Simulation summary

* β′-MgAg: DFT-r2SCAN DOS near EF (about ±0.2 eV) 0.269 states/eV per atom, average vF 13.25 10⁵ m/s, directionally averaged bare plasma frequency 8.647 eV, direction-averaged ρλ 9.183 10⁻¹⁶ Ω m²
* LaRu2P2 (I4/mmm): DFT-r2SCAN DOS near EF (about ±0.2 eV) 0.514 states/eV per atom, directionally averaged bare plasma frequency 4.358 eV, unscreened plasma energy in the basal plane 3.892 eV, unscreened plasma frequency along c 5.166 eV, direction-averaged ρλ 13.86 10⁻¹⁶ Ω m², ρ0λ within the basal plane 18.64 10⁻¹⁶ Ω m²
* NaCl-type LuS: DFT-r2SCAN DOS near EF (about ±0.2 eV) 0.401 states/eV per atom, average vF 9.730 10⁵ m/s, directionally averaged bare plasma frequency 7.375 eV, direction-averaged ρλ 9.369 10⁻¹⁶ Ω m²
* PtO2 (P42/mnm), on the lattice of SnO2: DFT-PBEsol DOS near EF (about ±0.2 eV) 0.686 states/eV per atom
* C15 HfNi2: WC DOS near EF (about ±0.2 eV) 0.646 states/eV per atom
* hexagonal ordered Ta0.5Nb0.5B (P-6m2): DFT-PBEsol DOS near EF (about ±0.2 eV) 0.152 states/eV per atom, average vF 4.761 10⁵ m/s, directionally averaged bare plasma frequency 2.658 eV, unscreened plasma energy in the basal plane 2.141 eV, unscreened plasma frequency along c 3.468 eV, direction-averaged ρλ 39.01 10⁻¹⁶ Ω m²
* cubic Mg2 Pb1 (Fm-3m): SCAN DOS near EF (about ±0.2 eV) 0.094 states/eV per atom
* cubic Al3 Zr1 (Pm-3m), lattice parameters set to ZrIr3 values: PW91 DOS near EF (about ±0.2 eV) 0.418 states/eV per atom, average vF 7.425 10⁵ m/s